First-principles data

ordered Ta₀.₅Nb₀.₅Ir₂ [No. 1]
functional: DFT (LDA)
remark: doubtful: it includes the strain energy of another functional's geometry
alloy formation enthalpy from the C2/m parent compounds TaIr₂ and NbIr₂: 0.476 meV/atom

ordered Ta₀.₇₅Nb₀.₂₅Ir₂ [No. 1]
functional: DFT (LDA)
remark: doubtful: it includes the strain energy of another functional's geometry
alloy formation enthalpy from the C2/m parent compounds TaIr₂ and NbIr₂: 0.230 meV/atom